Formula  Space group  Case  Functional  Remark  Energy of substitution [eV]
Ag3PSe4  #31  Ge_Ag (site 2 of 2), 1 in 12  HSE06  doubtful: it includes the strain energy of another functional's geometry  1.42
MgC2 (magnesium acetylide)  #136  Ba_Mg, 1 in 8  LDA  doubtful: it includes the strain energy of another functional's geometry  0.83
L12 Ni3Sn  -  Al_Sn, 1 in 8  PBEsol  -  -0.67
Ag2In2SSe3  #5  Cl_S, 1 in 4  PBEsol  -  0.39
NiIn2GeO6  #146  Fe_Ge, 1 in 4  r2SCAN  -  1.54
KBS2  R-3c  rubidium-for-potassium substitution, 1 in every 6 substituted  LDA  doubtful: it includes the strain energy of another functional's geometry  0.01
VRh3  Pm-3m  Sn substituting for Rh, 1 in 24  PBEsol  -  0.12
Au2Ag  #70  In_Ag, 1 in 8  PBEsol  -  -0.55
Pb3SnS4  #11  Sb_Pb (site 2 of 3), 1 in 12  SG4  -  1.08
In2S2Se  #15  Hg_In, 1 in 12  LDA  doubtful: it includes the strain energy of another functional's geometry  2.12
Ti3Al  P63/mmc  As substituting for Ti, 1 in 18  HSE06  doubtful: it includes the strain energy of another functional's geometry  -0.81
GaAl2AsSb2  P3m1  Zn substituting for Al (site 1 of 4), 1 in 16  PBEsol  -  0.68
CaSnO3  R-3  Ru substituting for Sn, 1 in 8  MACE-MPA-0 (machine-learned potential)  -  2.87
Hf5BN4  #87  Se_N, 1 in 12  OFR2  doubtful: it includes the strain energy of another functional's geometry  4.33
MgRu2Ge2  P4/mbm  Pt substituting for Ru, 1 in 12  r2SCAN+rVV10  -  0.01
Sn4Ge2S3Te3  #6  As_Te (next to 6 Sn), 1 in 6  N12  doubtful: it includes the strain energy of another functional's geometry  0.45